DFT results

HISS gives the (100) surface plane of YPt2GaGe (P4/nmm) (8.3 Å film) an E_vac − EF of 4.28 eV.

BEEF-vdW gives the (10-10) surface plane of FeAl6Si2 (P-62m) (17.3 Å film) an E_vac − EF of 4.15 eV.

SG4 predicts that the (110) surface of HfTaC2 (P4/nmm) (11.3 Å film) has an E_vac − EF of 3.41 eV.

hybrid DFT (HSE06) gives a neutral Se antisite on the Cu site (Se_Cu) in a sheet of Cu2Sb2Se5 (36-atom cell) (remark: doubtful) an E_vac − EF of 5.86 eV.

DFT (r2SCAN) gives the (100) surface of TaNb2Ge2 (P4/mbm) (6.8 Å film) an E_vac − EF of 4.29 eV.

optB88-vdW predicts that the (100) surface plane of Ag8Sn3 (C2/m) (13.6 Å film) has an E_vac − EF of 4.43 eV.

DFT (PBEsol) gives the (10-10) surface plane of CaZnIn (P-62m) (6.3 Å film) an E_vac − EF of 2.90 eV.

DFT (r2SCAN) predicts that the (110) surface plane of Ir3Ni7 (C2/m) (10.4 Å film) has an E_vac − EF of 4.93 eV.